Computed values

[r²SCAN] tetragonal rutile SnO2, chromium on the tin site, lowest-energy structure taken separately for each charge (remark: the supercell may bias an open shell's anisotropy; not checked against measurements): slope of the defect formation energy versus biaxial strain in the (001) plane (tensile positive) for charge state 0 = 113 meV/%, formation energy change per unit tensile strain under [100] uniaxial stress, defect charge 0 = 23 meV/%
[HSEsol] monoclinic HfO2 (P21/c, No. 14), lutetium-fluorine pair (Lu(Hf)–F(O)), lowest-energy structure taken separately for each charge (remark: the supercell may bias an open shell's anisotropy; not checked against measurements): strain derivative of the defect formation energy, dE_f/dε, for biaxial tension in the (001) plane, q = +1, EF at the VBM = -75 meV/%, rate of change of formation energy with axial tensile strain, stress applied along [100] only, charge +1, electron chemical potential at the valence band maximum = -13 meV/%
[HSE] beta-Ga2O3, lithium-hafnium pair (Li(Ga)–Hf(Ga)), lowest-energy structure taken separately for each charge (remark: the supercell may bias an open shell's anisotropy; not checked against measurements): slope of the defect formation energy versus biaxial strain in the (001) plane (tensile positive) for charge state 0 = -155 meV/%, formation energy change per unit tensile strain under [100] uniaxial stress, defect charge 0 = -45 meV/%
[r²SCAN] sapphire (Al2O3), oxygen-hafnium pair (O(i)–Hf(Al)), lowest-energy structure taken separately for each charge (remark: the supercell may bias an open shell's anisotropy; not checked against measurements): strain derivative of the defect formation energy, dE_f/dε, for biaxial tension in the (001) plane, q = +2, EF at the VBM = -408 meV/%, strain derivative of the defect formation energy for uniaxial stress along [100] (tensile strain positive), charge state +2, EF at the VBM, minimum over defect orientations = -170 meV/%, formation energy change per unit tensile strain under [100] uniaxial stress, highest value over orientations, q = +2, EF at the valence band maximum = -127 meV/%
[DD-r²SCAN] beta-Si3N4 (P63/m), Fe on Si's site, in its lowest form at each charge (remark: the spin is unsure; the supercell may bias an open shell's anisotropy; not checked against measurements): slope of the defect formation energy versus biaxial strain in the (001) plane (tensile positive) for charge state 0 = -233 meV/%, strain derivative of the defect formation energy for uniaxial stress along [100] (tensile strain positive), charge state 0, minimum over defect orientations = -98 meV/%, highest slope of formation energy vs. tensile strain among defect orientations, uniaxial stress along [100], charge 0 = -32 meV/%
[HSE] hexagonal La2O3 (P-3m1), Al on La's site next to Ge on La's site, in its lowest form at each charge (remark: depends on the cell's size; not checked against measurements): strain derivative of the defect formation energy, dE_f/dε, for biaxial tension in the (001) plane, q = -3, EF at the VBM = -137 meV/%, strain derivative of the defect formation energy for uniaxial stress along [100] (tensile strain positive), charge state -3, EF at the VBM, minimum over defect orientations = -93 meV/%, formation energy change per unit tensile strain under [100] uniaxial stress, highest value over orientations, q = -3, EF at the valence band maximum = 15 meV/%
[HSE] alpha-quartz SiO2, nitrogen-hafnium pair (N(O)–Hf(Si)), lowest-energy structure taken separately for each charge (remark: the supercell may bias an open shell's anisotropy; depends on the cell's size; not checked against measurements): strain derivative of the defect formation energy, dE_f/dε, for biaxial tension in the (001) plane, q = +2, EF at the VBM = -34 meV/%, strain derivative of the defect formation energy for uniaxial stress along [100] (tensile strain positive), charge state +2, EF at the VBM, minimum over defect orientations = -95 meV/%, formation energy change per unit tensile strain under [100] uniaxial stress, highest value over orientations, q = +2, EF at the valence band maximum = 82 meV/%